DFT results

At the ωB97M-V/SMD//B3LYP-D4 level, the second transition state in the aqueous cleavage of the Ti-N bond of Ti(OH)3-NH2 (a cluster model of the oxidised surface of a nitride of Ti) by H2O2 (keeping its O-O bond) (3 further explicit waters, etchant at 1 mol/L, a path on which the metal first binds the new group; at this point: 2 H transfers) shows a Ti-N Wiberg bond order (bond to the leaving group) of 0.38, a partial charge on the central Ti from IAO population analysis of 1.38 e and an IAO partial charge of the leaving nitrogen atom of -0.79 e.
According to ωB97M-V/SMD//B3LYP-D4, the first transition state in the aqueous cleavage of the Ti-N bond of Ti(OH)3-NHTi(OH)3 (a cluster model of the oxidised surface of a nitride of Ti) by Cl⁻ (3 further explicit waters, etchant at 1 mol/L, a path on which the metal first binds the new group; at this point: Ti-Cl forms) has a Ti-N Wiberg bond order (bond to the leaving group) of 0.53 and a WBI(Ti–Cl, forming) of 0.03.